Q: What does HSE06 give for Ti3Ni4As4 [Pm]?
A: The calculated E_g is 0.00 eV.

Task: estimate the HSE06 result for Ag2S3 [Fdd2].
Answer: calculated E_g 1.71 eV

Task: estimate the HSE06 result for Na2CuFeF7 [Cc].
Answer: calculated E_g 4.04 eV

Q: What does r²SCAN give for Hf2TiAgC [P4/mmm]?
A: The calculated E_g is 0.00 eV.

Task: estimate the HSE06 result for Na2LaTcN4 [Pmn21].
Answer: calculated E_g 3.04 eV

Q: What does HSE06 give for HgSnF6 [R-3]?
A: The calculated E_g is 4.51 eV.

Q: What does HSE06 give for Ba2SnSbP [P21/m]?
A: The calculated E_g is 0.24 eV.

Task: estimate the r2SCAN+U result for K3NiF6 [I4/m].
Answer: calculated E_g 1.40 eV

Q: What does r²SCAN give for Nb14RhZn [Cmmm]?
A: The calculated E_g is 0.00 eV.

Q: What does HSE06 give for CaCd3Cl8 [R-3m]?
A: The calculated E_g is 5.00 eV.

Q: What does HSE06 give for Ba4AgAuI2 [P2/m]?
A: The calculated E_g is 0.00 eV.

Q: What does HSE06 give for V3O2F6 [P-1]?
A: The calculated E_g is 2.21 eV.

Q: What does HSE06 give for FrAs4O6Br [P6/mmm]?
A: The calculated E_g is 4.24 eV.

Task: estimate the r²SCAN result for MgPtNpO6 [P-31c].
Answer: calculated E_g 1.92 eV

Task: estimate the HSE06 result for Ag2NiCl4 [Cmmm].
Answer: calculated E_g 2.94 eV

Task: estimate the HSE06 result for BaSr7Mn3Ti5O24 [Cm].
Answer: calculated E_g 1.95 eV

Task: estimate the r2SCAN+rVV10 result for Hg2Sb3Cl [C2/c].
Answer: calculated E_g 0.89 eV

Task: estimate the r²SCAN result for Ca2Sn3O8 [C2/m].
Answer: calculated E_g 3.28 eV

Q: What does HSE06 give for Cs2LiCr(CN)6 [Fm-3m]?
A: The calculated E_g is 4.54 eV.

Q: What does r2SCAN+rVV10 give for CoThI [P-3m1]?
A: The calculated E_g is 0.00 eV.

Q: What does r²SCAN give for Y8As3Se5 [R-3m]?
A: The calculated E_g is 0.00 eV.

Task: estimate the HSE06 result for Bi4FeS7 [C2/m].
Answer: calculated E_g 1.77 eV

Task: estimate the r2SCAN+U result for NiCr5O9 [P-3].
Answer: calculated E_g 0.25 eV

Q: What does r²SCAN give for La2CuAg3Al4 [P-4m2]?
A: The calculated E_g is 0.00 eV.